{"compound": "Be4SO3", "space_group": "#38", "system": "+2% biaxial strain parallel to (001), zero out-of-plane strain", "method": "r2SCAN+D3(BJ)", "E(ε) − E(0) [meV per atom]": 8.285, "average of the two in-plane principal stresses (tension taken as positive) [GPa]": 7.276}
{"compound": "SiSn", "space_group": "Fmmm", "system": "-0.8% biaxial strain in the (010) plane", "method": "PBEsol", "E(ε) − E(0) [meV per atom]": 1.384, "average of the two in-plane principal stresses (tension taken as positive) [GPa]": -0.889}
{"compound": "orthorhombic Cu2GeSe3", "space_group": "Imm2", "system": "-1% biaxial strain in the (010) plane", "method": "HSE12s", "E(ε) − E(0) [meV per atom]": 1.655, "average of the two in-plane principal stresses (tension taken as positive) [GPa]": -1.209}
{"compound": "In2TeS", "space_group": "#31", "system": "under uniaxial strain of +2% in the [001] direction, other dimensions fixed", "method": "LDA", "remark": "doubtful: it relaxed to a cell whose proportions differ from the given one's by over 8%", "E(ε) − E(0) [meV per atom]": 3.904, "uniaxial stress (tension positive) [GPa]": 2.243}
{"compound": "Zr2SSe2Te", "space_group": "#6", "system": "under uniaxial strain of +2.4% in the [001] direction, other dimensions fixed", "method": "r2SCAN+D3(BJ)", "E(ε) − E(0) [meV per atom]": 4.967, "uniaxial stress (tension positive) [GPa]": 2.461}
{"compound": "Li3TaO4", "space_group": "#12", "system": "+2% biaxial strain parallel to (001), zero out-of-plane strain", "method": "PBEsol", "E(ε) − E(0) [meV per atom]": 5.686, "average of the two in-plane principal stresses (tension taken as positive) [GPa]": 4.681}
{"compound": "Cu2AlBSe4", "space_group": "#82", "system": "-3% [001] uniaxial strain", "method": "vdW-DF3-opt1", "E(ε) − E(0) [meV per atom]": 3.621, "uniaxial stress (tension positive) [GPa]": -1.856}
{"compound": "YScV2O8", "space_group": "I-4", "system": "+1.5% biaxial strain in the (001) plane, other dimensions held", "method": "LDA", "E(ε) − E(0) [meV per atom]": 6.403, "average of the two in-plane principal stresses (tension taken as positive) [GPa]": 6.181}
{"compound": "L12 TaCo3", "space_group": "Pm-3m", "system": "+1.5% biaxial strain in the (001) plane, other dimensions held", "method": "PET-MAD-S 1.6 (machine-learned potential)", "E(ε) − E(0) [meV per atom]": 8.580, "average of the two in-plane principal stresses (tension taken as positive) [GPa]": 7.640}
{"compound": "Ga2AlNP2", "space_group": "#156", "system": "biaxially strained by +3% in the (0001) plane", "method": "r2SCAN", "E(ε) − E(0) [meV per atom]": 19.63, "average of the two in-plane principal stresses (tension taken as positive) [GPa]": 5.869}
{"compound": "chalcopyrite CuInSe2", "space_group": "#122", "system": "biaxially strained by +2.4% in the (110) plane", "method": "r2SCAN", "E(ε) − E(0) [meV per atom]": 9.077, "average of the two in-plane principal stresses (tension taken as positive) [GPa]": 2.441}
{"compound": "RhAl3S6", "space_group": "#148", "system": "under uniaxial strain of +1.6% in the [0001] direction, other dimensions fixed", "method": "LDA", "E(ε) − E(0) [meV per atom]": 1.667, "uniaxial stress (tension positive) [GPa]": 1.964}
{"compound": "Mg3Zn2O5", "space_group": "#139", "system": "applied [001]–[100] shear of +1.8%", "method": "PET-MAD-S 1.6+D3(BJ) (machine-learned potential)", "E(ε) − E(0) [meV per atom]": 1.166, "shear stress τ [GPa]": 2.205}
{"compound": "Pd2In3", "space_group": "#164", "system": "-1.2% [0001] uniaxial strain", "method": "MACE-MPA-0 (machine-learned potential)", "E(ε) − E(0) [meV per atom]": 1.292, "uniaxial stress (tension positive) [GPa]": -1.718}
{"compound": "InGa2AlSb2As2", "space_group": "#8", "system": "-1% [001] uniaxial strain", "method": "SevenNet-0 (machine-learned potential)", "E(ε) − E(0) [meV per atom]": 0.456, "uniaxial stress (tension positive) [GPa]": -0.514}
{"compound": "Zn2SnSiN4", "space_group": "#82", "system": "biaxially strained by -2% in the (001) plane", "method": "r2SCAN+D3(BJ)", "E(ε) − E(0) [meV per atom]": 6.839, "average of the two in-plane principal stresses (tension taken as positive) [GPa]": -4.825}
{"compound": "SrCaZnAs2", "space_group": "#36", "system": "biaxially strained by +0.8% in the (100) plane", "method": "r2SCAN", "E(ε) − E(0) [meV per atom]": 0.897, "average of the two in-plane principal stresses (tension taken as positive) [GPa]": 0.710}
{"compound": "CdSnGeZnO4", "space_group": "#6", "system": "applied [010]–[001] shear of +1.5%", "method": "PBEsol", "E(ε) − E(0) [meV per atom]": 0.265, "shear stress τ [GPa]": 0.401}
{"compound": "zinc blende ZnS", "system": "applied [110]–[001] shear of +6.75%", "method": "r2SCAN+D3(BJ)-ATM", "E(ε) − E(0) [meV per atom]": 13.88, "shear stress τ [GPa]": 3.405}
{"compound": "2H-MoTe2", "space_group": "#194", "system": "-1% [1-100] uniaxial strain", "method": "r2SCAN+rVV10", "E(ε) − E(0) [meV per atom]": 0.980, "uniaxial stress (tension positive) [GPa]": -1.223}
{"compound": "In2Al5P3As4", "space_group": "#160", "system": "-4.5% [0001] uniaxial strain", "method": "r2SCAN", "E(ε) − E(0) [meV per atom]": 20.22, "uniaxial stress (tension positive) [GPa]": -6.093}
{"compound": "Ga3BP4", "space_group": "#160", "system": "+2% [0001] uniaxial strain", "method": "BEEF-vdW", "E(ε) − E(0) [meV per atom]": 4.388, "uniaxial stress (tension positive) [GPa]": 3.720}
{"compound": "AlB3N4", "space_group": "P-4m2", "system": "-1.5% uniaxial strain along [110]", "method": "GFN1-xTB (tight binding)", "E(ε) − E(0) [meV per atom]": 2.110, "uniaxial stress (tension positive) [GPa]": -6.227}
{"compound": "Cs2LiInCl6", "space_group": "#164", "system": "-0.75% [1-100] uniaxial strain", "method": "PBEsol", "E(ε) − E(0) [meV per atom]": 0.121, "uniaxial stress (tension positive) [GPa]": -0.186}
{"compound": "rhombohedral KNbO3", "system": "biaxially strained by -1% in the (0001) plane", "method": "r2SCAN", "E(ε) − E(0) [meV per atom]": 2.432, "average of the two in-plane principal stresses (tension taken as positive) [GPa]": -3.057}
{"compound": "InSe", "space_group": "#12", "system": "biaxially strained by +0.75% in the (100) plane", "method": "optB88-vdW", "remark": "doubtful: it relaxed to a cell whose proportions differ from the given one's by over 8%", "E(ε) − E(0) [meV per atom]": 0.411, "average of the two in-plane principal stresses (tension taken as positive) [GPa]": 0.351}
{"compound": "rock salt YN", "system": "biaxially strained by +1% in the (001) plane", "method": "vdW-DF", "E(ε) − E(0) [meV per atom]": 2.949, "average of the two in-plane principal stresses (tension taken as positive) [GPa]": 3.082}
{"compound": "rock-salt ZnO", "space_group": "Fm-3m", "system": "-0.75% uniaxial strain along [001]", "method": "PET-OMat-S+D3(BJ) (machine-learned potential)", "E(ε) − E(0) [meV per atom]": 0.241, "uniaxial stress (tension positive) [GPa]": -0.998}
{"compound": "rock salt NaCl", "space_group": "#225", "system": "biaxially strained by +1.6% in the (110) plane", "method": "PET-OMAD-S (machine-learned potential)", "E(ε) − E(0) [meV per atom]": 1.697, "average of the two in-plane principal stresses (tension taken as positive) [GPa]": 0.755}
{"compound": "PNO", "space_group": "I212121", "system": "-1% biaxial strain in the (010) plane", "method": "PBEsol", "E(ε) − E(0) [meV per atom]": 1.546, "average of the two in-plane principal stresses (tension taken as positive) [GPa]": -1.799}
{"compound": "B3P2Sb", "space_group": "#156", "system": "biaxially strained by -0.75% in the (0001) plane", "method": "r2SCAN", "E(ε) − E(0) [meV per atom]": 1.872, "average of the two in-plane principal stresses (tension taken as positive) [GPa]": -2.817}
{"compound": "NaLiSrSiO4", "space_group": "#82", "system": "biaxially strained by -1% in the (001) plane", "method": "CHGNet 0.3.0+D3(BJ) (machine-learned potential)", "E(ε) − E(0) [meV per atom]": 0.912, "average of the two in-plane principal stresses (tension taken as positive) [GPa]": -1.228}